Simulation summary

Task: estimate the r2SCAN+U result for VFe2O5 (P21/c, #14).
Answer: E_f -1.94 eV per atom

Task: estimate the r2SCAN meta-GGA result for Hg2CaO3 (P-1, #2).
Answer: E_f -1.39 eV per atom